Computed values

At the r2SCAN+rVV10 level, Sr₂Bi₂O₅ [Pnma] shows a bulk modulus B of 55 GPa.
At the DFT-r2SCAN level, Ir2Ga2Ge [Pbcn] shows a bulk modulus B of 184 GPa.
At the r2SCAN+U level, Ni₇O₈ [Fm3̄m] shows a bulk modulus B of 191 GPa.
According to r2SCAN+U, Al₂VO₄ [P4₁22] has a bulk modulus B of 218 GPa.
At the r2SCAN+rVV10 level, Ti₁₃Se₁₀S₁₆ [P3̄m1] shows a bulk modulus B of 40 GPa.
According to DFT-r2SCAN, Ni2Pd3Pt5 [P4/mmm] has a bulk modulus B of 227 GPa.
In experiments on CaSiO3 (Pm-3m), the bulk modulus is 246 GPa (perovskite, from high-pressure compression data, K0' = 4, not quenchable). At the DFT-r2SCAN level, cubic CaSiO₃ perovskite [Pm3̄m] shows a bulk modulus B of 244 GPa.
At the DFT-r2SCAN level, MgZnSiO₄ [R3̄] shows a bulk modulus B of 127 GPa.
At the DFT-r2SCAN level, PtAu2 [P-3m1] shows a bulk modulus B of 191 GPa.
At the r2SCAN+rVV10 level, CsSn₇Se₈S₆ [P3̄] shows a bulk modulus B of 17 GPa.
At the DFT-r2SCAN level, Ba2RhHO2 [Immm] shows a bulk modulus B of 88 GPa.
At the DFT-PBEsol level, RuRh4Pd2 [R-3m] shows a bulk modulus B of 272 GPa.